Simulation summary

TM predicts that HfTaTi₂N₂ [No. 6] has a density of electronic states g(E) within roughly 0.2 eV on either side of the Fermi level of 0.465 states/eV per atom.

AM05 predicts that NbW₄RuC₆ [No. 187] has an E_form of -0.1 eV/atom.

DFT (LDA) predicts that Al₄S₄TeSe [No. 8] has an E_form of -0.9 eV/atom.

DFT-PBEsol gives Cs₂TiSe₃ [No. 63] (ε_biax = -2% in the (010) plane) a volume of 33 Å³/atom.

DFT-r2SCAN gives K₂InBiBr₆ [No. 146] an electron band mass of 0.56 m_0.

DFT-HSE06 predicts that MoCoPt₂ [No. 63] (remark: doubtful) has a maximum phonon frequency at Γ (simulation cell) of 239.9 1/cm.

DFT-r2SCAN gives Sr₂Ru₄Si₃Ge [No. 38] an a-axis lattice constant of 6.026 Å, a lattice parameter b of 6.025 Å, a c of 10.23 Å, a volumetric mass density of 6.582 g/cm³, a mean nearest-neighbour distance of 2.553 Å and a shortest Ru–neighbor distance in the first coordination shell of 2.348 Å.

DFT (LDA) predicts that Hf₂Mo [No. 139] has an E_form of 0.0 eV/atom.

DFT-r2SCAN gives fluorite-type AuIn₂ a density of electronic states g(E) within roughly 0.4 eV on either side of the Fermi level of 0.321 states/eV per atom.

HISS predicts that Sc2TiN2 [Immm] has a theoretical VBM–CBM gap of 0.0 eV.

PBEsol+DMFT gives Co5PtCu6 [P-62m] a largest long-lived d-shell local moment in the paramagnetic state of 1.012 Bohr magnetons, a largest instantaneous d-electron local moment of 1.647 Bohr magnetons and a mass enhancement m*/m of 2.703.

r²SCAN+D3(BJ) gives SiC [Cmmm] an a-axis lattice constant of 3.790 Å, a lattice parameter b of 9.627 Å, a c of 3.141 Å, a volumetric mass density of 2.324 g/cm³, a mean nearest-neighbour distance of 1.620 Å and a shortest C–neighbor distance in the first coordination shell of 1.369 Å. Experimentally, SiC (α, P63mc) has a density of 3.2 g/cm³ (ceramic, sintered).